When a (11-20)-oriented surface of MgScAu2Si2 (P-6m2, #187) (8.4 Å thick) is calculated with HSEsol+SOC, the density of states within about 0.2 eV of the Fermi level is 0.316 states/eV per atom. When a (11-20)-oriented surface of BaNi3 (R-3m, #166) (8.1 Å thick) is calculated with HSE06 hybrid DFT (remark: doubtful: the cells may be in different spin or electronic states, so their differences needn't come from the stated change), the density of states within about 0.2 eV of the Fermi level is 0.599 states/eV per atom. We ran DFT (PBEsol) on a (001)-oriented surface of TiNb2Si6 (C222, #21) (6.6 Å thick) and found that its density of states within about 0.2 eV of the Fermi level is 0.925 states/eV per atom. We ran DFT (PBEsol) on a (001)-oriented surface of PdAg2 (Pnma, #62) (13.6 Å thick) and found that its density of states within about 0.2 eV of the Fermi level is 0.350 states/eV per atom. We ran DFT (PBEsol) on a (010)-oriented surface of Ba6PN2 (C2/m, #12) (6.2 Å thick) and found that its density of states within about 0.2 eV of the Fermi level is 0.505 states/eV per atom. When a (101) film of MgTi2Ir2 (about 11 Å thick (on the ordered crystal's own axes)) is calculated with HSE03, the density of states within about 0.2 eV of the Fermi level is 0.561 states/eV per atom. When a (101)-oriented surface of Ho2SbO2 (I4/mmm, #139) (3.6 Å thick) is calculated with DFT (PBEsol), the density of states within about 0.2 eV of the Fermi level is 1.286 states/eV per atom, the spin polarisation near the Fermi level is -72.67 % and the largest spin moment on one atom is 3.712 μB. We ran MS-PBEl on a (100)-oriented surface of VPt2Pd6 (Fmmm, #69) (5.8 Å thick) and found that its density of states within about 0.2 eV of the Fermi level is 0.984 states/eV per atom. When a (11-20)-oriented surface of SrLaZn2Si2 (P-3m1, #164) (10.5 Å thick) is calculated with HSE06 hybrid DFT, the density of states within about 0.2 eV of the Fermi level is 0.401 states/eV per atom. We ran PBEsol+U+SOC on HoCo2Si2 (I4/mmm) and found that its density of states within about 0.2 eV of the Fermi level is 0.572 states/eV per atom, its largest spin moment on one atom is 3.864 μB and its largest orbital moment on one atom, in size is 3.226 μB. We ran DFT (PBEsol) on Ti5CN4 (I4/mmm) and found that its density of states within about 0.2 eV of the Fermi level is 0.371 states/eV per atom. We ran DFT (PBEsol) on the (10-11) surface of Cu5Al2 (R-3m) (11.5 Å film) (remark: doubtful: a label or description may not fit the structure that was computed) and found that its density of states within about 0.2 eV of the Fermi level is 0.327 states/eV per atom. We ran DFT (PBEsol) on In2Se (Cmcm, #63) and found that its density of states within about 0.2 eV of the Fermi level is 0.274 states/eV per atom. We ran vdW-DF2 on a (10-10)-oriented surface of Ru3PtGa4 (R-3m, #166) (3.7 Å thick) and found that its density of states within about 0.2 eV of the Fermi level is 0.669 states/eV per atom. We ran v2-sregTM on a (100)-oriented surface of Cd4FeOSe4 (I-4, #82) (18.1 Å thick) and found that its density of states within about 0.2 eV of the Fermi level is 0.152 states/eV per atom, its spin polarisation near the Fermi level is -95.95 % and its largest spin moment on one atom is 3.330 μB. We ran r2SCAN meta-GGA on a (101)-oriented surface of Co4PdAl5 (P4/mmm, #123) (11.0 Å thick) and found that its density of states within about 0.2 eV of the Fermi level is 0.336 states/eV per atom and its largest spin moment on one atom is 1.768 μB. We ran DFT (PBEsol) on a (100)-oriented surface of VHfTaO6 (P4_2nm, #102) (9.5 Å thick) and found that its density of states within about 0.2 eV of the Fermi level is 0.356 states/eV per atom, its spin polarisation near the Fermi level is 100 % and its largest spin moment on one atom is 1.714 μB. When a (001)-oriented surface of YPdAl (Pnma, #62) (3.8 Å thick) is calculated with r2SCAN+D3(BJ)-ATM, the density of states within about 0.2 eV of the Fermi level is 0.779 states/eV per atom. We ran r2SCAN+rVV10 on the (100) surface of Zr3SnN (Cmcm) (6.9 Å film) and found that its density of states within about 0.2 eV of the Fermi level is 0.707 states/eV per atom. When ScMoO2 (R-3m, #166) is calculated with r2SCAN+rVV10, the density of states within about 0.2 eV of the Fermi level is 0.472 states/eV per atom and the mean Fermi velocity is 4.723 10⁵ m/s. We ran r2SCAN meta-GGA on the (100) surface of FeRh2Pt (I-4m2) (3.8 Å film) and found that its density of states within about 0.2 eV of the Fermi level is 1.040 states/eV per atom, its spin polarisation near the Fermi level is -35.05 % and its largest spin moment on one atom is 3.396 μB. When a (001) film of Fe2Ir5Ni2 (about 11 Å thick (on the ordered crystal's own axes)) is calculated with rev-vdW-DF2 (remark: not the ground state), the density of states within about 0.2 eV of the Fermi level is 1.256 states/eV per atom, the spin polarisation near the Fermi level is -0.25 % and the largest spin moment on one atom is 2.770 μB. When the (110) surface of Hf5Rh4Zn (P4/mmm) (9.3 Å film) is calculated with HSE06 hybrid DFT, the density of states within about 0.2 eV of the Fermi level is 0.428 states/eV per atom. When a (010)-oriented surface of Ca6PdAu5 (Cmmm, #65) (15.1 Å thick) is calculated with r2SCAN+SOC, the density of states within about 0.2 eV of the Fermi level is 0.598 states/eV per atom. When a (10-10)-oriented slab of Sr2RhGa6 (roughly 10 angstroms thick, using the ordered phase's crystallographic axes, outermost gallium atoms replaced by tin) is calculated with r2SCAN meta-GGA, the density of states within about 0.2 eV of the Fermi level is 0.369 states/eV per atom. We ran HISS on the (110) surface of YAu4 (C2/m) (10.6 Å film) and found that its density of states within about 0.2 eV of the Fermi level is 0.307 states/eV per atom. We ran TASK on a (11-20)-oriented surface of Sc2SbTe (R-3m, #166) (6.2 Å thick) and found that its density of states within about 0.2 eV of the Fermi level is 0.405 states/eV per atom. When V2NiSi2 (C2/m) is calculated with TM, the density of states within about 0.2 eV of the Fermi level is 0.476 states/eV per atom. We ran r2SCAN meta-GGA on Zr3Ti2N5 (I4/mmm, #139) and found that its density of states within about 0.2 eV of the Fermi level is 0.396 states/eV per atom. When a (100) film of Ag2Sn (about 7 Å thick) is calculated with r2SCAN meta-GGA, the density of states within about 0.2 eV of the Fermi level is 0.373 states/eV per atom. When a (100) film of ScCoC2 (about 12 Å thick, with Fe for the outermost Co) is calculated with DFT (PBEsol), the density of states within about 0.2 eV of the Fermi level is 0.322 states/eV per atom, the spin polarisation near the Fermi level is -25.64 % and the largest spin moment on one atom is 1.153 μB. When Ni2GaGe2 (Pmmn, #59) is calculated with DFT-LDA, the density of states within about 0.2 eV of the Fermi level is 0.372 states/eV per atom.